{"formula": "KScZr2O6", "sg": "Amm2", "xc": "PBE", "m_e* [m_e]": 1.72}
{"formula": "Zr₃HfO₈", "sg": "Pmm2, orthorhombic", "case": "ε_[001] = +1%, uniaxial", "xc": "PBEsol", "m_e* [m_e]": 0.81}
{"formula": "GeSi₂N₄", "sg": "Pm, monoclinic", "case": "ε_[001] = -1%, uniaxial", "xc": "GFN1-xTB (tight binding)", "m_e* [m_e]": 0.86}
{"formula": "CoPd", "sg": "Cmmm", "case": "+2% uniaxial strain along [001], other dimensions held", "xc": "PBEsol", "magnetic moment per atom [μB per atom]": 1.09, "experiment": "unstrained CoPd (Fm-3m): saturation moment per atom 1.16 μB (extrapolated to 0 K and infinite field, magnetic induction)"}
{"formula": "WMoTe₄", "sg": "P-6m2, hexagonal", "case": "at 2 GPa", "xc": "LDA", "calculated bandgap [eV]": 0.55}
{"formula": "InGaSSe", "sg": "P3m1", "xc": "PBE+D3(BJ)", "calculated bandgap [eV]": 0.76}
{"formula": "InGaAsSb", "sg": "R3m, rhombohedral", "case": "(10-10) plane strained biaxially by +3%", "xc": "PBEsol", "DOS(E_F) [states/eV per atom]": 0.115, "strain energy per atom [meV/atom]": 13.73, "half-trace of the in-plane stress tensor (compression negative) [GPa]": 2.511}
{"formula": "Ti₄VN₅", "sg": "R-3m, rhombohedral", "case": "(11-20) plane strained biaxially by +0.75%", "xc": "MACE-MPA-0 (machine-learned potential)", "average volume per atom [Å³ per atom]": 9.4}